Computed values

r²SCAN gives tetragonal AgCu2AsTe4 (I-42m) a calculated density of 6.08 g/cm3, a formation energy with respect to competing phases of 16 meV per atom, a cohesion energy of 2.88 eV per atom and a total DOS at the Fermi energy of 0.16 per eV per atom.
r2SCAN+rVV10 predicts that O3-NaScO2 (R-3m) has a calculated density of 3.60 g/cm3, a formation energy with respect to competing phases of -199 meV per atom and a cohesion energy of 5.92 eV per atom.